Simulation summary

With DFT-PBEsol, we obtain for the neutral O_{i} defect in Zr8C3N2 (space group C2/m, no. 12) (supercell of 26 atoms) an electronic density of states near the Fermi level (within about 0.4 eV) of 0.361 states/eV per atom.
Calculations on the Sn_{Ta} defect (site 1 of 2) in Ta2W2MoSi10 (space group Fmm2, no. 42) (on 1 of 6 sublattice sites) with r2SCAN+SOC yield an electronic density of states near the Fermi level (within about 0.4 eV) of 0.172 states/eV per atom.
With rev-vdW-DF2, we obtain for the Ta_{Ti} defect in Ti4Co7Ge6 (space group Im-3m, no. 229) (on 1 of 8 sublattice sites) an electronic density of states near the Fermi level (within about 0.4 eV) of 0.816 states/eV per atom.
Calculations on the neutral I_{Cu} defect in CuI3 (space group P-1, no. 2) (supercell of 32 atoms) with DFT-r2SCAN yield an electronic density of states near the Fermi level (within about 0.4 eV) of 0.492 states/eV per atom.